When ZrO2 (phase not stated) is measured, the formation enthalpy is -1098 kJ/mol (298.15 K). LDA predicts that rutile-type zirconium dioxide [P4_2/mnm] (remark: doubtful: it includes the strain energy of another functional's geometry) has an E_f of -3.78 eV atom⁻¹.
rev-vdW-DF2 gives ordered GaSe0.25S0.75 [P-6m2] a mh* (harmonic average over directions) of 0.314 m_e.
MACE-MPA-0+D3(BJ) (machine-learned potential) predicts that Sr2HfZrO6 [P4/m] (remark: without LO-TO splitting) has a highest Γ-point phonon frequency of 765 cm-1.
PBE predicts that a nanosheet of ZrSnSe4 (uniaxially strained in-plane by -2.4%, normal to a shortest lattice vector) has a mean density of states in a window of roughly ±0.2 eV centred on EF of 0.205 states/eV per atom, an energy relative to the unstrained structure of 2.787 meV/atom and a uniaxial stress as force per unit width (positive for tension) of -0.937 N/m.
HSE06@PBE predicts that α-sodium hydroxide [Cmcm] (uniaxial [010] strain of -4.5%, laterally clamped) has a calculated bandgap of 4.75 eV.
PW91 predicts that VO2 [P42/mnm] (on the lattice of SnO2) has a mean density of states in a window of roughly ±0.2 eV centred on EF of 1.089 states/eV per atom, an electron spin polarization in an energy window around EF of 100 % and a highest spin magnetic moment among all atomic sites of 1.107 μB.
MACE-MPA-0 (machine-learned potential) gives Cu2ZnHfO4 [P-3m1] a single-crystal elastic constant C44 of 1.49 GPa.
r2SCAN predicts that ordered Mg0.5Zn0.5Se [P3m1] has an electron band mass of 0.16 m_e.
HSE06@PBE gives Ba3GeSe4 [Pm-3m] (cell parameters taken from Ba3GeS4) (remark: doubtful: the k-mesh, or the interpolation on it, may be too coarse) a calculated Eg^dir of 1.693 eV.
r2SCAN gives YSc3Ga3N7 [R3m] a mh* (harmonic average over directions) of 0.691 m_e.
r2SCAN predicts that ordered ZnS0.5Se0.5 [P-4m2] (remark: doubtful: it includes the strain energy of another functional's geometry) has an E − E(Cm) of 2.88 meV/atom.
PBE predicts that SnSi7C8 [R3m] (-0.5% uniaxial strain along [0001]) has an average volume per atom of 11.1 Å³/atom.